Calculated properties

[r²SCAN] Gd3CCl3 (I4132): L* value = 51, CIELAB a* = 3, b* (CIELAB color) = 0.00, C* (CIELAB color) = 3
[r²SCAN+rVV10] C18H22N4O8 (P-1): C45 = -0.3 GPa, C46 = -1.8 GPa, C56 = 0.6 GPa
[r²SCAN] Ba4Pd2PtO10 (P21/c): Ba 5p electron count per atom (filled states) = 5.9, VBM-referenced center of mass of the occupied Ba 5p partial DOS = -11.18 eV, Pd 4d electron count per atom (filled states) = 7.9, VBM-referenced center of mass of the occupied Pd 4d partial DOS = -3.76 eV, Pt 5d electron count per atom (filled states) = 7.7, VBM-referenced center of mass of the occupied Pt 5d partial DOS = -3.87 eV
[r²SCAN+U] CoAlF5 (C2/m): shortest Al–F distance = 1.77 Å, shortest Co–F distance = 1.94 Å